Computed values

According to r2SCAN meta-GGA, Ti2VZn2 [C2/m] has a plasma frequency of 2.60 eV, a square root of the mean-square Fermi velocity of 2.39 ×10⁵ m/s, a ρ·λ of 19.0 ×10⁻¹⁶ Ω m², a lowest Drude plasma frequency of 2.04 eV, a maximum plasma frequency of 3.28 eV and a ρ × λ (best axis) of 12.1 ×10⁻¹⁶ Ω m².
According to r2SCAN meta-GGA, tetragonal Ir$_3$Mg$_2$PdSn$_4$ [P$\bar{4}$m2, tetragonal] has a plasma frequency of 3.61 eV, a square root of the mean-square Fermi velocity of 5.08 ×10⁵ m/s, a ρ·λ of 21.2 ×10⁻¹⁶ Ω m², a lowest Drude plasma frequency of 3.19 eV, a maximum plasma frequency of 3.80 eV and a ρ × λ (best axis) of 18.7 ×10⁻¹⁶ Ω m².
At the r2SCAN meta-GGA level, trigonal Ir$_2$O$_6$Rh [P321, trigonal] shows a plasma frequency of 1.26 eV, a square root of the mean-square Fermi velocity of 1.17 ×10⁵ m/s, a ρ·λ of 39.3 ×10⁻¹⁶ Ω m², a lowest Drude plasma frequency of 1.05 eV, a maximum plasma frequency of 1.59 eV and a ρ × λ (best axis) of 25.8 ×10⁻¹⁶ Ω m².
At the r2SCAN meta-GGA level, triclinic Al$_2$Ga$_2$Zn$_3$ [P$\bar{1}$, triclinic] shows a plasma frequency of 7.82 eV, a square root of the mean-square Fermi velocity of 11.4 ×10⁵ m/s, a ρ·λ of 9.76 ×10⁻¹⁶ Ω m², a lowest Drude plasma frequency of 6.43 eV, a maximum plasma frequency of 8.64 eV and a ρ × λ (best axis) of 8.58 ×10⁻¹⁶ Ω m².
According to r2SCAN meta-GGA, rhombohedral Fe$_9$Nb$_2$Zr [R$\bar{3}$m, rhombohedral] has a plasma frequency of 2.62 eV, a square root of the mean-square Fermi velocity of 2.39 ×10⁵ m/s, a ρ·λ of 18.7 ×10⁻¹⁶ Ω m², a lowest Drude plasma frequency of 2.14 eV, a maximum plasma frequency of 2.83 eV and a ρ × λ (best axis) of 16.3 ×10⁻¹⁶ Ω m².
At the r2SCAN meta-GGA level, ScPd5Ag2 [I4/mmm] shows a plasma frequency of 4.11 eV, a square root of the mean-square Fermi velocity of 5.07 ×10⁵ m/s, a ρ·λ of 17.6 ×10⁻¹⁶ Ω m², a lowest Drude plasma frequency of 3.86 eV, a maximum plasma frequency of 4.23 eV and a ρ × λ (best axis) of 16.0 ×10⁻¹⁶ Ω m².
According to r2SCAN meta-GGA, hexagonal AlY$_3$ [P6$_3$/mmc, hexagonal] has a plasma frequency of 2.59 eV, a square root of the mean-square Fermi velocity of 2.79 ×10⁵ m/s, a ρ·λ of 23.1 ×10⁻¹⁶ Ω m², a lowest Drude plasma frequency of 2.31 eV, a maximum plasma frequency of 2.72 eV and a ρ × λ (best axis) of 21.6 ×10⁻¹⁶ Ω m².
According to r2SCAN meta-GGA, BaAg2Zn [R-3m] has a plasma frequency of 5.00 eV, a square root of the mean-square Fermi velocity of 7.14 ×10⁵ m/s, a ρ·λ of 15.7 ×10⁻¹⁶ Ω m², a lowest Drude plasma frequency of 3.04 eV, a maximum plasma frequency of 5.73 eV and a ρ × λ (best axis) of 12.7 ×10⁻¹⁶ Ω m².
According to r2SCAN meta-GGA, HfRhGa4 [Cmcm] has a plasma frequency of 4.04 eV, a square root of the mean-square Fermi velocity of 6.08 ×10⁵ m/s, a ρ·λ of 19.4 ×10⁻¹⁶ Ω m², a lowest Drude plasma frequency of 3.07 eV, a maximum plasma frequency of 5.05 eV and a ρ × λ (best axis) of 13.0 ×10⁻¹⁶ Ω m².
At the r2SCAN meta-GGA level, Ag2Zn5Al [Pbam] shows a plasma frequency of 8.02 eV, a square root of the mean-square Fermi velocity of 11.4 ×10⁵ m/s, a ρ·λ of 9.34 ×10⁻¹⁶ Ω m², a lowest Drude plasma frequency of 7.03 eV, a maximum plasma frequency of 8.52 eV and a ρ × λ (best axis) of 8.06 ×10⁻¹⁶ Ω m².
At the r2SCAN meta-GGA level, orthorhombic In$_4$LaPt [Cmcm, orthorhombic] shows a plasma frequency of 4.32 eV, a square root of the mean-square Fermi velocity of 7.31 ×10⁵ m/s, a ρ·λ of 20.5 ×10⁻¹⁶ Ω m², a lowest Drude plasma frequency of 3.41 eV, a maximum plasma frequency of 4.83 eV and a ρ × λ (best axis) of 17.2 ×10⁻¹⁶ Ω m².
According to r2SCAN meta-GGA, orthorhombic Al$_4$CaRu [Pmma, orthorhombic] has a plasma frequency of 3.95 eV, a square root of the mean-square Fermi velocity of 4.95 ×10⁵ m/s, a ρ·λ of 16.8 ×10⁻¹⁶ Ω m², a lowest Drude plasma frequency of 2.47 eV, a maximum plasma frequency of 4.87 eV and a ρ × λ (best axis) of 11.4 ×10⁻¹⁶ Ω m².